Simulation summary

Formula & Space group & Theory & Result \\
\hline
SrYAgSe$_2$S & #63 & r²SCAN & a-axis hole mass m$_h$,a 0.53 m0; m$_h$* (∥ b) 1.0 m0; effective hole mass along the crystallographic c axis 1.2 m0 \\
Ba5GaAt5 & C2/m & r2SCAN+rVV10 & formation energy per atom -1.4 eV per atom \\
intermetallic Pd$_2$ZnIn & #123 & r²SCAN & Pd 4d partial density of states at the Fermi level per eV per Pd atom 0.25; Zn 3d partial density of states at the Fermi level per eV per Zn atom 0.007; In 5s partial density of states at the Fermi level per eV per In atom 0.083; In 5p partial density of states at the Fermi level per eV per In atom 0.46 \\
intermetallic VNi$_{12}$Zn$_3$ & #123 & r²SCAN & saturation magnetic polarisation J$_s$ 0.25 T; DOS spin polarization at E$_F$ -67 % \\